First-principles data

| Crystal | System | Method | Remark | ⟨ICOHP⟩ of intact In–P back bonds, before modification, surface In sites taking up 1 added H [eV] | Post-modification mean ICOHP of surviving back bonds to P at surface In bonded to 1 added H [eV] |
|---|---|---|---|---|---|
| InP(110) slab, initially bare, with H surface coverage of 12.2 atoms per square nanometre | surface unit cell of 1.47 nm² | r2SCAN+rVV10 | a rebuilt layer, which a real surface needn't reach; from a provisional projection | -4.78 | -4.28 |